| formula | symmetry | theory | density of states within about 0.2 eV of the Fermi level [states/eV per atom] |
|---|---|---|---|
| MoNbSi | Ima2 | AM05 | 0.840 |